Calculated properties

Be2Zn3S2Se3 (R3m) / PET-OMAD-S (machine-learned potential) / G_H: 35.78 GPa / Hill-averaged Young's modulus: 92.16 GPa / single-crystal elastic constant C11: 123.1 GPa / single-crystal elastic constant C12: 47.34 GPa / single-crystal elastic constant C13: 40.98 GPa / single-crystal elastic constant C33: 147.6 GPa